According to r2SCAN meta-GGA, Pt3Ni2 (P-1, No. 2) has a Young's modulus of 224 GPa.
At the r2SCAN+rVV10 level, Mg3Mn(BF4)8 (C2/m) shows a Young's modulus of 50 GPa.
At the r2SCAN meta-GGA level, In17Li3N18 (Pm, No. 6) shows a Young's modulus of 147 GPa.
At the r2SCAN meta-GGA level, V7TaAl6Ga3Zn14CuN32 (P1, No. 1) shows a Young's modulus of 208 GPa.